{"compound": "(110)-oriented ZnCoHfSc surface", "space_group": "P4mm, #99", "system": "9.0 Å film", "method": "PBEsol+DMFT", "largest paramagnetic-state d-shell local moment at long times [Bohr magnetons]": 0.323, "largest instantaneous d-shell magnetic moment [Bohr magnetons]": 1.492, "m*/m_band": 1.166}